1. amorphous mixed oxide of indium, gallium and zinc in the atomic proportions 4:2:3, O vacancy (charge +1; the missing O was bonded to 1 In, 1 Ga and 1 Zn; nearest metals Ga at 1.7 Å, In at 2.0 Å, Zn at 2.3 Å, In at 3.2 Å and Zn at 3.4 Å): HSE06 on r²SCAN geometries (remark: not checked against measurements; a learned potential made the glass; this form is never the stable one in HSE06) standard deviation σ of the entire In, Ga and H hyperfine pattern in ESR 90.2 mT, RMS field spread σB of the whole In, Ga and H EPR hyperfine pattern about its center of gravity (largest single-nucleus contribution excluded) 44.2 mT, fractional spin participation ratio in a supercell of approximately 170 atoms 0.049